Task: estimate the HSE06@PBE result for ruthenium tetraoxide [C2/c] (uniaxial [001] strain of -1.6%).
Answer: calculated energy gap 3.66 eV

Q: What does PET-OMat-S (machine-learned potential) give for SnKI2Br [Amm2] (at 1.5 GPa)?
A: The volume per atom is 43.4 Å³ per atom.

Q: What does PBE give for YTaO4 [P-4m2]?
A: The frequency of the lowest Γ-point optical mode (negative values denote imaginary frequencies) is -170.4 1/cm.

Task: estimate the PBE result for Sn3SiO8 [Cmmm] (uniaxial [001] strain of +3%).
Answer: electron effective mass 0.18 m₀

Q: What does SevenNet-l3i5 (machine-learned potential) give for α-tin(II) oxide [P4/nmm] (remark: doubtful: it includes the strain energy of another functional's geometry)?
A: The formation energy from the elements is -1.27 eV/atom.
Experiment gives it a formation enthalpy of -285.8 kJ/mol (298 K).

Q: What does PBEsol give for BaReO3 [P63mc] (-2% biaxial strain in the (0001) plane)?
A: The volume per atom is 14.7 Å³ per atom.

Task: estimate the Stillinger-Weber (force field) result for cadmium zinc sulfide (CdZn3S4) [P-43m].
Answer: incompressibility 85 GPa

Q: What does LDA give for elemental iron [Fm-3m] (remark: doubtful)?
A: The largest atomic spin magnetic moment is 0.023 μB.
In experiments on Fe (fcc, Fm-3m), the ordered moment is 0.7 μB (for Fe, metastable fcc phase).